Simulation summary

| Compound | Symmetry | System | Functional | Remark | Result |
|---|---|---|---|---|---|
| precursor complex for the gas-phase RuCl2(CO)3 + SiCl2 → Ru(SiCl3)Cl(CO)3 insertion | - | S = 0 | PBE0-D3(BJ)//ωB97X-D3(BJ) | not checked against measurements | enthalpy change from the free reactants at 298 K -135.4 kJ mol⁻¹ |
| luzonite Ga3AlAs4 | P-43m | La on Ga's site, an ordered alloy | HSE06 | - | stable dopant charge state q (the only one) 0.00 e |
| In-Ga-Zn oxide (amorphous, 2:1:3 metal atomic ratio) | - | In atom (bonded to 5 O; 3.79 Å from the defect) at interstitial H (charge -1; as H on metal; nearest metals Zn at 1.7 Å, In at 1.9 Å, Zn at 2.9 Å, Zn at 3.4 Å and Ga at 3.5 Å) | LAK on r2SCAN geometries | such values missed their lab check, which had only other elements; a learned potential made the glass; usually not the lowest form at this charge; includes a lasting rearrangement of the glass | C_Q(¹¹⁵In) -304 MHz |
| In-Ga-Zn oxide (amorphous, 1:4:1 metal atomic ratio) | - | O atom (bonded to 3 Ga and 1 Zn; 2.35 Å from the defect) at interstitial H (charge -1; as H on metal; nearest metals In at 1.8 Å, Ga at 2.2 Å, Ga at 2.5 Å, Ga at 2.7 Å and In at 2.8 Å) | r2SCAN | such values missed their lab check; a learned potential made the glass; usually not the lowest form at this charge; includes a lasting rearrangement of the glass | NQCC C_Q for ¹⁷O -4.04 MHz; asymmetry ηQ of the quadrupole coupling tensor 0.66 |